According to r2SCAN + a wind-force scattering model, the jump of one solute Hf atom into a neighboring W vacancy in W [Im-3m] (2.74 Å jump with fractional vector 0.5, 0.5, 0.5) (remark: this method missed its lab check; its sign is often wrong in transition metals) has an electron-wind parameter K = ρZ_wind for I ∥ jump vector, counted negative when the wind drives the atom along the electron flow of 46 micro-ohm cm. According to r2SCAN, a •Si≡O_3 centre near the Si(001)/SiO2 interface (model 2) (2.6 Å into the amorphous SiO2 from interface 1, total charge 0, reaction: Si-H + H′2 → Si-H′ + HH′) (remark: one path at one site in one model; only H's modes are counted; the same calculation in HSE06 missed its lab check) has a ΔZPE of the forward barrier for H of 0.066 eV, a ΔE_ZPE‡ (forward, D) of 0.047 eV, a ΔZPE‡_rev (H) of 0.042 eV, a change in reverse barrier height due to zero-point energy, D case of 0.029 eV, a ZPE correction to the reaction energy (H) of 0.025 eV and a ZPE(final state) − ZPE(initial state), D isotope of 0.017 eV. According to r2SCAN+rVV10, the removal of one surface atom as H2O(g) on rearranged form of bare monoclinic HfO2(001), after adsorbing 11.4 HF per nm² (1.05 nm² cell) (remark: not checked against measurements; a rebuilt layer, which a real surface needn't reach; an upper bound) has a removal energy at the easiest site found, with any ligands taken from the surface of 1.02 eV. According to RPBE//r2SCAN+rVV10, the removal of one surface atom as SiI2(g) on Si(100)-(2×1), with one H on each dimer atom, after replacing 3.4 H per nm² by I (1.18 nm² cell) (remark: not checked against measurements; an upper bound) has a removal energy at the easiest site found, with any ligands taken from the surface of 4.77 eV.